Computed values

* zinc-blende GaAs in F-43m, P on Ga's site, neutral: r2SCAN diagonal element of the isotropic on-site force-constant matrix of P 7.1 eV/Å²
* cubic boron arsenide in F-43m, P_As center, neutral charge state: PBEsol diagonal element of the isotropic on-site force-constant matrix of P 20.2 eV/Å²
* AlN (aluminum nitride), P_Al center, neutral charge state: PBEsol on-site IFC of P (softest axis) 17.5 eV/Å², on-site force constant of P along the intermediate principal axis 17.5 eV/Å², on-site force constant of P along the stiffest direction 23.8 eV/Å²
* corundum-type gallium oxide, P_Ga center, q = +2: PBEsol on-site IFC of P (softest axis) 27.6 eV/Å², on-site force constant of P along the intermediate principal axis 31.4 eV/Å², on-site force constant of P along the stiffest direction 31.4 eV/Å²